Computed values

lanthanum oxysulfate (space group C2/c) by revPBE+D3 → longitudinal speed of sound 5.40 km/s, transverse speed of sound 2.73 km/s, Debye temperature 378 K; vs experiment: Debye temperature = 360 K (powder, calorimetric, common value for Y, La and Eu compounds, +/-50 K, heat-pulse calorimetry)